TiN(100) (bare) versus OH-terminated a-SiO2 at 4.1 per nm², initial uptake of RuO4 after the inhibitor butyl(dimethylamino)dimethylsilane (100 Pa; a layer with a one-molecule gap in each cell wherever it stays), precursor partial pressure 10 Pa by transition-state theory on rev-vdW-DF2//r2SCAN+rVV10 (no better than guessing on published processes) (remark: this method missed its lab check on sticking probabilities; first steps on ideal surfaces, not a film's selectivity; one patch of a glass that a learned potential made; the limits are for a further step that takes 1 s or no time; the slab has a lower form; this approach missed its lab check on selectivity; uptake on SiO2 may be too high; uptake on TiN(100) may be too high) → lower limit of log10 of the uptake rate on TiN(100) over that on SiO2 at 350 °C 8.5, upper bound on log10(r_TiN(100)/r_SiO2) at 350 °C 10.5